DFT results

Within DD-RSH-CAM, Sb on In's site in InAlP2 (space group P-4m2) is found to have a distance from the Sb atom to its nearest neighbour, P (charge +2) of 2.50 Å, a displacement of the Sb atom from the lattice site (charge +2) of 0.02 Å, a distance from the Sb atom to its nearest neighbour, P (charge +1) of 2.58 Å, a displacement of the Sb atom from the lattice site (charge +1) of 0.01 Å, a distance from the Sb atom to its nearest neighbour, P (charge 0) of 2.64 Å and a displacement of the Sb atom from the lattice site (charge 0) of 0.03 Å.